Computed values

At the PBE0-D3(BJ)//ωB97X-D3(BJ) level, the Br-loss channel forming AlH⁻ in DEA to gaseous AlHBr (remark: not checked against measurements) shows a thermochemical threshold energy at 0 K of 2.80 eV. According to ωB97M-V//ωB97X-D3(BJ), the gas-phase dissociative electron attachment e⁻ + InEt(hmds) → InEt⁻ + hmds (hmds: bis(trimethylsilyl)amido) (remark: not checked against measurements) has a thermochemical threshold energy at 0 K of 1.96 eV. At the CCSD(T)//ωB97X-D3(BJ) level, the gas-phase ion-pair formation e⁻ + SnCl2I2 → SnClI2⁺ + Cl⁻ + e⁻ (remark: not checked against measurements) shows a thermochemical threshold energy at 0 K of 7.85 eV. At the ωB97M-V//ωB97X-D3(BJ) level, the gas-phase dissociative electron attachment e⁻ + AlH2(NHtBu) → AlH2⁻ + NHtBu (remark: not checked against measurements) shows a thermochemical threshold energy at 0 K of 3.32 eV. According to PBE0-D3(BJ)//ωB97X-D3(BJ), the gas-phase ion-pair formation e⁻ + Ru(C2H4)(CO)4 → Ru(CO)4⁻ + C2H4⁺ + e⁻ (remark: not checked against measurements) has a thermochemical threshold energy at 0 K of 9.52 eV. At the B2GP-PLYP-D3(BJ)//ωB97X-D3(BJ) level, dissociative electron attachment to gas-phase Pt(PF₃)₄ forming PF₃⁻ and Pt(PF₃)₃ (remark: not checked against measurements) shows a thermochemical threshold energy at 0 K of 1.74 eV. At the ωB97M-V//ωB97X-D3(BJ) level, the gas-phase ion-pair formation e⁻ + Ga(NHMe) → Ga⁺ + NHMe⁻ + e⁻ (remark: not checked against measurements) shows a thermochemical threshold energy at 0 K of 8.83 eV. According to r2SCAN-D4//ωB97X-D3(BJ), the gas-phase dissociative ionization e⁻ + MoMe2 → MoMe⁺ + CH3 + 2 e⁻ (remark: not checked against measurements) has a thermochemical threshold energy at 0 K of 9.75 eV. According to B2GP-PLYP-D3(BJ)//ωB97X-D3(BJ), the gas-phase dissociative electron attachment e⁻ + La(OMe)3 → La(OMe)2 + OCH3⁻ (remark: not checked against measurements) has a thermochemical threshold energy at 0 K of 3.10 eV. According to B2GP-PLYP-D3(BJ)//ωB97X-D3(BJ), the gas-phase ion-pair formation e⁻ + Si(tBu)Cl3 → SiCl3⁻ + tBu⁺ + e⁻ (remark: not checked against measurements) has a thermochemical threshold energy at 0 K of 7.50 eV. At the r2SCAN-D4//ωB97X-D3(BJ) level, the gas-phase dissociative ionization e⁻ + SiH(OEt)2 → Si(OEt)2⁺ + H + 2 e⁻ (remark: not checked against measurements) shows a thermochemical threshold energy at 0 K of 9.94 eV. According to ωB97M-V//ωB97X-D3(BJ), the gas-phase dissociative electron attachment e⁻ + BMe(NMe2)2 → BMe(NMe2)⁻ + NMe2 (remark: not checked against measurements) has a thermochemical threshold energy at 0 K of 4.78 eV. At the CCSD(T)//ωB97X-D3(BJ) level, the gas-phase dissociative ionization e⁻ + SiHMeCl2 → SiHCl2 + CH3⁺ + 2 e⁻ (remark: not checked against measurements) shows a thermochemical threshold energy at 0 K of 13.77 eV. According to r2SCAN-D4//ωB97X-D3(BJ), gas-phase negative ion formation via e⁻ + ScCl₃(OH₂) → ScCl₂(OH₂) + Cl⁻ (remark: not checked against measurements) has a thermochemical threshold energy at 0 K of 1.70 eV. According to ωB97M-V//ωB97X-D3(BJ), gas-phase negative ion formation via e⁻ + IrClBr → IrCl + Br⁻ (remark: not checked against measurements) has a thermochemical threshold energy at 0 K of 0.08 eV. At the PBE0-D3(BJ)//ωB97X-D3(BJ) level, the gas-phase dissociative electron attachment e⁻ + Hf(NH2)3(NMe2) → Hf(NH2)2(NMe2) + NH2⁻ (remark: not checked against measurements) shows a thermochemical threshold energy at 0 K of 3.86 eV. At the r2SCAN-D4//ωB97X-D3(BJ) level, the gas-phase dissociative ionization e⁻ + SbCl2(NHMe) → SbCl(NHMe)⁺ + Cl + 2 e⁻ (remark: not checked against measurements) shows a thermochemical threshold energy at 0 K of 10.50 eV. At the PBE0-D3(BJ)//ωB97X-D3(BJ) level, the H-loss channel forming SnH(CO)⁻ in DEA to gaseous SnH₂(CO) (remark: not checked against measurements) shows a thermochemical threshold energy at 0 K of 1.15 eV. At the PBE0-D3(BJ)//ωB97X-D3(BJ) level, the gas-phase dissociative electron attachment e⁻ + Ti(OtBu)3 → Ti(OtBu)2⁻ + OtBu (remark: not checked against measurements) shows a thermochemical threshold energy at 0 K of 4.18 eV. According to ωB97M-V//ωB97X-D3(BJ), the gas-phase dissociative ionization e⁻ + Al(GeH3)Cl2 → AlCl2 + GeH3⁺ + 2 e⁻ (remark: not checked against measurements) has a thermochemical threshold energy at 0 K of 10.87 eV. At the ωB97M-V//ωB97X-D3(BJ) level, the gas-phase dissociative electron attachment e⁻ + Ti(NH2)4 → Ti(NH2)3 + NH2⁻ (remark: not checked against measurements) shows a thermochemical threshold energy at 0 K of 2.85 eV. According to r2SCAN-D4//ωB97X-D3(BJ), the gas-phase ion-pair formation e⁻ + SiOFBr → SiFBr⁺ + O⁻ + e⁻ (remark: not checked against measurements) has a thermochemical threshold energy at 0 K of 13.67 eV. According to ωB97M-V//ωB97X-D3(BJ), the gas-phase dissociative electron attachment e⁻ + HfMeF2 → HfF2 + CH3⁻ (remark: not checked against measurements; the spin-orbit correction may lower a closed shell slightly too much) has a thermochemical threshold energy at 0 K of 2.89 eV. According to ωB97M-V//ωB97X-D3(BJ), the gas-phase dissociative electron attachment e⁻ + PH2(SH) → PH2⁻ + SH (remark: not checked against measurements) has a thermochemical threshold energy at 0 K of 1.61 eV.